DFT results

Within r²SCAN, IrPt2Zn (P4/mmm) is found to have a density of states N(E) averaged over approximately EF ± 0.2 eV of 0.699 states/eV per atom, a ⟨vF⟩ of 4.889 10⁵ m/s, a Drude plasma energy ħω_p averaged over directions of 6.512 eV, an in-plane Drude plasma frequency of 6.513 eV, a Drude plasma frequency for light polarized along c of 6.508 eV and a direction-averaged resistivity scaling figure of merit (ρ0λ) of 7.323 10⁻¹⁶ Ω m².

niobium trialuminide (P4/mmm) was studied in PBEsol, where its density of states N(E) averaged over approximately EF ± 0.2 eV equals 0.443 states/eV per atom, its ⟨vF⟩ equals 5.713 10⁵ m/s, its modulus of rigidity (Hill average) equals 37.75 GPa, its E_VRH equals 101.7 GPa, its elastic constant C11 equals 240.6 GPa and its elastic constant C12 equals 61.78 GPa.

Within HSE06, Ba2CaAl (P4/mmm) (on the lattice of Sr2CaAl) is found to have a density of states N(E) averaged over approximately EF ± 0.2 eV of 0.649 states/eV per atom.

Mg3Rh4V (R-3m) was studied in SCAN, where its density of states N(E) averaged over approximately EF ± 0.2 eV equals 0.435 states/eV per atom.

Ga2TaV (Amm2) was studied in r2SCAN+SOC, where its density of states N(E) averaged over approximately EF ± 0.2 eV equals 0.308 states/eV per atom and its ⟨vF⟩ equals 3.483 10⁵ m/s.

BaRuGa3 (I4mm) was studied in AM05, where its density of states N(E) averaged over approximately EF ± 0.2 eV equals 0.605 states/eV per atom.

Mo2TaW3 (P4/mmm) was studied in optB88-vdW, where its density of states N(E) averaged over approximately EF ± 0.2 eV equals 0.477 states/eV per atom.

AlMoW (Fmm2) was studied in PBEsol, where its density of states N(E) averaged over approximately EF ± 0.2 eV equals 0.754 states/eV per atom, its modulus of rigidity (Hill average) equals 92.02 GPa, its E_VRH equals 241.5 GPa, its Poisson's ratio (Hill) equals 0.312, its polycrystalline longitudinal sound velocity equals 5.508 km s⁻¹ and its S-wave velocity of the polycrystalline material equals 2.879 km s⁻¹.